First-principles data

According to r2SCAN, a substitutional Sc impurity at the Hf site in ordered Hf0.5Zr0.5O2 (P-1) (atomically ordered alloy) has a scandium Bader net charge at a total defect charge of +1 of 2.11 e and a scandium Bader net charge at a total defect charge of -1 of 2.12 e.